First-principles data

PBE gives a sheet of VS2 an ionization potential (IP) of 5.9 eV.

HSE06 predicts that a two-dimensional crystal of ordered AlSe₀.₅S₀.₅ has an ionization potential (IP) of 6.7 eV.

r2SCAN predicts that a two-dimensional crystal of Bi₂SeTe₂ (remark: doubtful) has an ionization potential (IP) of 6.1 eV.

PBE gives a two-dimensional crystal of PtSnS₄ an ionization potential (IP) of 6.1 eV.

HSE06 gives a two-dimensional crystal of ZrPtS₄ an ionization potential (IP) of 6.6 eV.

PBE+SOC gives a two-dimensional crystal of SnSSe (remark: doubtful) an ionization potential (IP) of 6.1 eV.

PBE predicts that a sheet of SbAsSe2Te (remark: doubtful) has an ionization potential (IP) of 5.4 eV.

WC predicts that a two-dimensional crystal of WSSe (+3% biaxial strain in its plane) (remark: doubtful) has an ionization potential (IP) of 5.0 eV.

PBEsol+SOC gives a two-dimensional crystal of GeSb₂Te₄ (GST124) (+2% uniaxial strain along a shortest lattice vector, other dimensions held) an ionization potential (IP) of 5.0 eV.

WC gives a two-dimensional crystal of Ga₄TeSeS₂ (remark: doubtful) an ionization potential (IP) of 5.2 eV.

PBEsol gives a sheet of BiSbTe3 (-1.5% biaxial strain in its plane) an ionization potential (IP) of 5.0 eV.

PBEsol predicts that a two-dimensional crystal of In₃Al₂GaSe₄Te₂ (+0.75% uniaxial strain along a shortest lattice vector) has an ionization potential (IP) of 5.6 eV.

revPBE predicts that a two-dimensional crystal of ordered SnSe₀.₅S₁.₅ (+3% biaxial strain in its plane) has an ionization potential (IP) of 6.6 eV.

PBE predicts that a two-dimensional crystal of Bi₂S₃ (bismuth(III) sulfide) (+1.2% biaxial strain in its plane) has an ionization potential (IP) of 6.5 eV.

LDA predicts that a two-dimensional crystal of InScSTe₂ (+2% biaxial strain in its plane) (remark: doubtful) has an ionization potential (IP) of 5.3 eV.

r2SCAN gives a sheet of Hf3S4Se2 (remark: doubtful) an ionization potential (IP) of 6.3 eV.

r2SCAN+rVV10 gives a sheet of WSeTe an ionization potential (IP) of 5.0 eV.

PBEsol predicts that a two-dimensional crystal of TiSn₃S₈ has an ionization potential (IP) of 6.4 eV.

HSE06@PBE gives a two-dimensional crystal of CdCl₂ (cadmium chloride) an ionization potential (IP) of 9.0 eV.

PBE gives a two-dimensional crystal of BiSbSe₃ an ionization potential (IP) of 5.7 eV.

HSE06@PBE predicts that a two-dimensional crystal of BiSbS₃ (-1.5% uniaxial strain in its plane, at right angles to a shortest lattice vector) (remark: doubtful) has an ionization potential (IP) of 6.3 eV.

PBEsol predicts that a two-dimensional crystal of AlFeP₂S₆ (+1.2% uniaxial strain along a shortest lattice vector) has an ionization potential (IP) of 4.5 eV.

PBE predicts that a two-dimensional crystal of InSbTe₃ (+3.2% biaxial strain in its plane) (remark: doubtful) has an ionization potential (IP) of 5.4 eV.

PBEsol predicts that a two-dimensional crystal of GeSe (germanium selenide) has an ionization potential (IP) of 4.3 eV.

PBE gives a two-dimensional crystal of Hf₂TiS₃Se₃ (+2% biaxial strain in its plane) an ionization potential (IP) of 5.8 eV.

HSE06@PBE gives a two-dimensional crystal of CdPSe₃ (+1% biaxial strain in its plane) an ionization potential (IP) of 6.2 eV.

PBEsol predicts that a sheet of SnSc2Se4 (remark: doubtful) has an ionization potential (IP) of 5.5 eV.

revPBE gives a two-dimensional crystal of CrOCl (chromium(III) oxychloride) an ionization potential (IP) of 5.6 eV.

HSE06 gives a two-dimensional crystal of ordered TiSe₁.₅S₀.₅ an ionization potential (IP) of 6.7 eV.

HSE06@PBE predicts that a two-dimensional crystal of HgI₂ (mercuric iodide) has an ionization potential (IP) of 6.8 eV.

LDA predicts that a two-dimensional crystal of ScSbSeTe₂ has an ionization potential (IP) of 5.4 eV.

r2SCAN gives a two-dimensional crystal of Bi₂STe₂ (remark: doubtful) an ionization potential (IP) of 6.4 eV.